First-principles data

B1 scandium monosulphide by HSE06 -> average DOS within approximately ±0.4 eV of the Fermi level 0.413 states/eV per atom
RuCu8Al3 (P3m1), Au incorporated on the Cu sublattice (Au_Cu) (site 1 of 8), with 3.12% gold by r2SCAN+SOC -> average DOS within approximately ±0.4 eV of the Fermi level 0.354 states/eV per atom
Ta2W4Mo (R-3m), Nb incorporated on the W sublattice (Nb_W) (next to 3 Mo, 4 Ta and 7 W), 1/16 substitution by r2SCAN+rVV10 -> average DOS within approximately ±0.4 eV of the Fermi level 0.424 states/eV per atom
Au14CuGe (Amm2), neutral Au monovacancy (V_Au) (site 3 of 7), periodic cell with 32 atoms by r²SCAN -> average DOS within approximately ±0.4 eV of the Fermi level 0.296 states/eV per atom
Mg2Ni3Si Laves phase by BLYP -> average DOS within approximately ±0.4 eV of the Fermi level 0.435 states/eV per atom
Ti2MoAl (P4/mmm), neutral Mo vacancy, 32-atom cell by r²SCAN -> average DOS within approximately ±0.4 eV of the Fermi level 0.728 states/eV per atom
In3Se4 (R-3m), Mo substituting for In (6-fold site), 1 in 12 by r2SCAN+rVV10 -> average DOS within approximately ±0.4 eV of the Fermi level 0.258 states/eV per atom, spin polarisation near the Fermi level -0.62 %, largest on-site spin moment 2.312 μB
HfTe (P4/nmm), Bi substituting for Hf, 1 in 16 by r2SCAN+D3(BJ) -> average DOS within approximately ±0.4 eV of the Fermi level 0.504 states/eV per atom
Mo3VS6Se2 (Imm2), Te incorporated on the Se sublattice (Te_Se), 1/4 substitution by r2SCAN+D3(BJ)-ATM (remark: doubtful) -> average DOS within approximately ±0.4 eV of the Fermi level 0.328 states/eV per atom
ordered Zr0.25Ti0.75Fe (P4/mmm) by r²SCAN -> average DOS within approximately ±0.4 eV of the Fermi level 0.399 states/eV per atom
SnMoO4 (I4_1md) by PBEsol (remark: not the ground state) -> average DOS within approximately ±0.4 eV of the Fermi level 0.290 states/eV per atom, spin polarisation near the Fermi level 30.71 %, largest on-site spin moment 1.152 μB
Ti4O5 (I4/m), C incorporated on the O sublattice (C_O) (5-fold site), with 20% carbon by HSE06 -> average DOS within approximately ±0.4 eV of the Fermi level 0.171 states/eV per atom
TaTiV3W (R3m) by LDA -> average DOS within approximately ±0.4 eV of the Fermi level 1.285 states/eV per atom
Ta3Ti2VC6 (P-1), W incorporated on the Ta sublattice (W_Ta) (site 2 of 2), 1/6 substitution by SCAN+rVV10 -> average DOS within approximately ±0.4 eV of the Fermi level 0.350 states/eV per atom
ordered In0.75Al0.25Sb (P-1), neutral Sb monovacancy (V_Sb) (next to 2 Al and 4 In), periodic cell with 32 atoms by HSE06 -> average DOS within approximately ±0.4 eV of the Fermi level 0.428 states/eV per atom
Zr3Co4Ge4 (Immm) by HSE06 -> average DOS within approximately ±0.4 eV of the Fermi level 0.388 states/eV per atom
LaAuGa2 (Cmcm) by r²SCAN -> average DOS within approximately ±0.4 eV of the Fermi level 0.325 states/eV per atom, arithmetic mean of the Voigt and Reuss shear moduli 42.80 GPa, aggregate Young's modulus Y (VRH) 110.1 GPa, νH 0.286, isotropic aggregate VP 3.898 km/s, shear sound speed (polycrystalline) 2.132 km/s
Zr2NbPt9 (P4/mmm), neutral Pt vacancy (site 3 of 4), 24-atom cell by HSE03 (remark: doubtful: the average over energy may be far from the value at the Fermi level itself, and can even change the other way) -> average DOS within approximately ±0.4 eV of the Fermi level 0.461 states/eV per atom
Fe6SiGe2 (P31m), neutral Fe monovacancy (V_Fe) (13-fold site), periodic cell with 27 atoms by LDA -> average DOS within approximately ±0.4 eV of the Fermi level 0.698 states/eV per atom, spin polarisation near the Fermi level -62.10 %, net spin magnetisation per cell 35.12 μB, largest on-site spin moment 2.580 μB
Pt3Au (R-3m), neutral interstitial C atom (C_i), periodic cell with 36 atoms by PBEsol (remark: doubtful: it relaxed to a cell whose proportions differ from the given one's by over 8%) -> average DOS within approximately ±0.4 eV of the Fermi level 1.047 states/eV per atom
VMoMnFeAl (R3m), In substituting for Al, 1 in 7 by HSE06 -> average DOS within approximately ±0.4 eV of the Fermi level 0.372 states/eV per atom
Hf2Zr2NbS10 (P3m1), neutral Zr monovacancy (V_Zr) (site 1 of 2), periodic cell with 45 atoms by r2SCAN+D3(BJ) (remark: doubtful: the cells may differ in a second way, such as a distortion that only some of them made, so their differences needn't come from the stated change) -> average DOS within approximately ±0.4 eV of the Fermi level 0.111 states/eV per atom
Au3Cu (Pm-3m), Fe incorporated on the Cu sublattice (Fe_Cu), 1/8 substitution by r2SCAN+rVV10 -> average DOS within approximately ±0.4 eV of the Fermi level 0.354 states/eV per atom, spin polarisation near the Fermi level -21.08 %, net spin magnetisation per cell 3.335 μB, largest on-site spin moment 3.372 μB
V12Ga3Sn (Pmmm), neutral vanadium-on-Ga antisite (site 2 of 2), periodic cell with 32 atoms by HSE06 -> average DOS within approximately ±0.4 eV of the Fermi level 0.891 states/eV per atom